Within scalar-relativistic LDA, an isolated neutral Si–Mo atom pair (lowest electronic state found, spin-unrestricted) (remark: unlike r2SCAN's) is found to have a net number of unpaired spins (1.4 Å apart) of 2, a net number of unpaired spins (1.5 Å apart) of 2, a net number of unpaired spins (1.6 Å apart) of 2, a net number of unpaired spins (1.8 Å apart) of 2 and a net number of unpaired spins (2 Å apart) of 2.

EtSH adsorbed on Ge(100)-(2×1), with one Cl on each dimer atom (coverage 0.78 per nm², intact) was studied in r²SCAN+rVV10, where its net Bader charge on the adsorbate equals 0.02 e and its vacuum level shift on adsorption equals -0.10 eV.